First-principles data

r²SCAN on rescaled PBEsol geometries gives a free-standing 0.45 nm diameter [0001] nanowire of hexagonal Co in P63/mmc, No. 194 (6-atom repeat unit) (remark: a lower magnetic state may have been missed) a density of states at the Fermi level of 0.405 states/(eV atom).
PBEsol gives randomly placed interstitial B atoms in cubic W in Im-3m, No. 229 (defect-to-lattice-site ratio 12.0:100) a density of states at the Fermi level of 0.51 states/(eV atom).